First-principles data

According to DFT-PBE, a (010) slab of orthorhombic CoNi3Pd2 (space group Amm2) (d_slab = 5.6 Å) has a surface energy γ of 1.82 J/m2.
In the lab, Nb (Im-3m) shows a mean surface energy of 2.1 J/m² (high temperature, printed temperature unit doubtful). According to ADP (force field), a (111) slab of cubic Nb (niobium metal) (space group Im-3m) (d_slab = 8.6 Å) has a surface energy γ of 2.03 J/m2.
At the DFT (LDA) level, a (110) slab of tetragonal AlRu2Ta (space group P4/mmm) (d_slab = 4.4 Å) (remark: doubtful: it includes the strain energy of another functional's geometry) shows a surface energy γ of 2.73 J/m2.
At the PET-OMAD-S (machine-learned potential) level, a (11-20) slab of rhombohedral CdHgSTe (space group R3m) (d_slab = 8.9 Å) shows a surface energy γ of 0.16 J/m2.
According to DFT-PBEsol, the (100) surface of Ni3Sb (space group Pmmn) (4.2 Å film) has a surface energy γ of 1.43 J/m2.
According to Stillinger-Weber (force field), a (110) slab of zinc-blende mercuric telluride (d_slab = 9.4 Å) has a surface energy γ of 0.42 J/m2.
At the DFT-PBEsol level, a (10-10) slab of α-tantalum hemicarbide (d_slab = 5.4 Å) shows a surface energy γ of 3.83 J/m2.
According to DFT-PBE, a (100) slab of arsenopyrite iron sulfarsenide (d_slab = 5.2 Å) (remark: doubtful: it includes the strain energy of another functional's geometry) has a surface energy γ of 1.09 J/m2.
At the SevenNet-0 (machine-learned potential) level, a (010) slab of monoclinic CoFe3Ni2 (space group C2/m) (d_slab = 3.6 Å) shows a surface energy γ of 1.81 J/m2.
According to PET-OMat-S (machine-learned potential), the (100) surface of C11b Cr2Al (space group I4/mmm) (5.8 Å film) has a surface energy γ of 2.61 J/m2.
According to DFT-PBEsol, the (010) surface of YSc3InN5 (space group Imm2) (6.9 Å film) has a surface energy γ of 1.12 J/m2.
At the AM05 level, a (10-10) slab of hexagonal WN (tungsten mononitride) (space group P63mc) (d_slab = 7.5 Å) (remark: doubtful: it includes the strain energy of another functional's geometry) shows a surface energy γ of 1.65 J/m2.
At the DFT-PBE level, a (110) slab of fluorite-type cobalt disilicide (space group Fm-3m) (d_slab = 9.4 Å) (remark: doubtful: it includes the strain energy of another functional's geometry) shows a surface energy γ of 1.70 J/m2.
At the r²SCAN+D3(BJ) level, the (010) surface of Nb2O5 (space group Pmmn) (6.4 Å film) shows a surface energy γ of 0.95 J/m2.
According to PET-OMat-S (machine-learned potential), the (010) surface of InAlB2Sb4 (space group Cm) (10.1 Å film) has a surface energy γ of 0.28 J/m2.
According to rev-vdW-DF2, a (10-10) slab of hexagonal ZrN (zirconium mononitride) (space group P63/mmc) (d_slab = 11.1 Å) (remark: doubtful: it includes the strain energy of another functional's geometry) has a surface energy γ of 2.42 J/m2.
At the PET-MAD-S 1.6 (machine-learned potential) level, the (001) surface of Ti4VCN4 (space group Immm) (22.3 Å film) shows a surface energy γ of 3.02 J/m2.
At the r²SCAN+rVV10 level, the (11-20) surface of Ga2Al3P4As (space group R3m) (3.9 Å film) (remark: doubtful: it includes the strain energy of another functional's geometry) shows a surface energy γ of 0.86 J/m2.
At the DFT (r2SCAN) level, the (100) surface of Sc3In2GaN6 (space group C2/m) (14.5 Å film) shows a surface energy γ of 2.04 J/m2.
At the DFT-PBE level, a (110) slab of half-Heusler AuScSn (space group F-43m) (d_slab = 11.3 Å) (remark: doubtful: it includes the strain energy of another functional's geometry) shows a surface energy γ of 1.26 J/m2.
At the DFT-PBE level, the (100) surface of PdNiGe (space group P4/nmm) (7.3 Å film) shows a surface energy γ of 1.44 J/m2.
At the PBE+D3(BJ) level, a (11-20) slab of trigonal AuCu2 (space group P-3m1) (d_slab = 6.8 Å) (remark: doubtful: it includes the strain energy of another functional's geometry) shows a surface energy γ of 1.88 J/m2.
According to PET-MAD-S 1.6 (machine-learned potential), the (010) surface of marcasite-type RuSb2 (space group Pnnm) (13.3 Å film) has a surface energy γ of 1.25 J/m2.
At the WC level, a (10-10) slab of hexagonal IrMn3 (space group P63/mmc) (d_slab = 13.4 Å) (remark: doubtful: it includes the strain energy of another functional's geometry) shows a surface energy γ of 3.08 J/m2.